Calculated properties

crystal & space group & system & functional & remark & result \\
\hline
aluminum nitride AlN & - & As substituting for Al (AsAl), q = -2, with off-site relaxation of the arsenic atom & PBEsol & from a small supercell, whose images affect the defect strongly & on-site force constant of As along the softest direction 12.1 eV/Å²; on-site IFC of As (intermediate axis) 12.5 eV/Å²; maximum principal value of the onsite force-constant tensor Φ$_{ii}$ of the arsenic atom 13.4 eV/Å² \\
monoclinic ZrO2 & P21/c & As on Zr's site, charge -1 & r2SCAN & - & on-site force constant of As along the softest direction 17.5 eV/Å²; on-site IFC of As (intermediate axis) 20.7 eV/Å²; maximum principal value of the onsite force-constant tensor Φ$_{ii}$ of the arsenic atom 24.2 eV/Å² \\
cubic BN & - & As substituting for B (AsB), charge state +2 & PBEsol & from a small supercell, whose images affect the defect strongly & isotropic on-site force constant of As 51.2 eV/Å² \\
zinc-blende AlAs & F-43m & - & HSE06 & - & isotropic on-site force constant of As 11.3 eV/Å² \\
zinc indium gallium oxide ZnInGaO$_{4}$ & R3m, no. 160 & As substituting for Ga (AsGa), ordered cell, neutral defect & HSE06 & - & on-site force constant of As along the softest direction 12.1 eV/Å²; on-site IFC of As (intermediate axis) 16.5 eV/Å²; maximum principal value of the onsite force-constant tensor Φ$_{ii}$ of the arsenic atom 20.0 eV/Å² \\
magnesium oxide MgO & - & As substituting for O (AsO), charge state +1, 2 unpaired electrons & HSE06 & - & on-site force constant of As along the softest direction 15.0 eV/Å²; on-site IFC of As (intermediate axis) 15.0 eV/Å²; maximum principal value of the onsite force-constant tensor Φ$_{ii}$ of the arsenic atom 21.1 eV/Å² \\
zinc-blende AlP & - & As substituting for P (AsP), charge state q = 0 & HSE06 & - & isotropic on-site force constant of As 12.3 eV/Å² \\